First-principles data

PBEsol on HSE06 geometries gives an Ir interstitial defect in monoclinic HfO2 (space group No. 14) (charge state +2, total spin 1/2, approximate point group Ci (-1)) an integrated spin density summed over all Hf sites of 0.01 electrons, an integrated spin density summed over all Ir sites of 0.69 electrons and an integrated spin density summed over all O sites of 0.30 electrons.

HSE gives Si on the Hf site paired with Y at the Hf position in HfSiO4 (space group No. 141) (q = 0, S = 1/2, approximate Cs symmetry) (remark: a lower, rearranged state exists) an integrated spin density summed over all Hf sites of 0.00 electrons, an integrated spin density summed over all O sites of 1.01 electrons, an integrated spin density summed over all Si sites of -0.01 electrons and an integrated spin density summed over all Y sites of -0.01 electrons.

PBEsol on HSE06 geometries gives Sc on Hf's site next to Sc on Hf's site in HfZrO4 (space group Pc) (polar orthorhombic phase, Hf and Zr in alternate (001) planes, charge -1, spin 1/2, about C1 symmetry) (remark: this charge is never the stable one) an integrated spin density summed over all Hf sites of 0.00 electrons, an integrated spin density summed over all O sites of 1.04 electrons, an integrated spin density summed over all Sc sites of -0.02 electrons and an integrated spin density summed over all Zr sites of -0.02 electrons.

DD-PBE0 on HSE06 geometries predicts that Hf at the In position paired with the O self-interstitial in bixbyite In2O3 (S = 1/2 center of charge 0 and roughly C1 symmetry, on the In site coordinated by 6 O at 2.19 Å on average) (remark: this charge is never the stable one) has an integrated spin density summed over all Hf sites of -0.02 electrons, an integrated spin density summed over all In sites of -0.01 electrons and an integrated spin density summed over all O sites of 1.03 electrons.

DD-PBE0 on HSE06 geometries predicts that Hf at the Si position paired with N at the O position in quartz (SiO2) (space group No. 154) (spin-1/2 center with charge +2 and roughly C1 symmetry) has an integrated spin density summed over all Hf sites of 0.00 electrons, an integrated spin density summed over all N sites of 0.65 electrons, an integrated spin density summed over all O sites of 0.34 electrons and an integrated spin density summed over all Si sites of 0.01 electrons.